Task: estimate the PBE0-D3(BJ) result for gaseous Fe(tfac)2 (tfac: trifluoroacetylacetonato).
Answer: central-atom-to-ligand Fe-O distance 1.951 Å, IAO net atomic charge on the central iron atom 1.41 e and Bader charge of the central Fe atom 1.53 e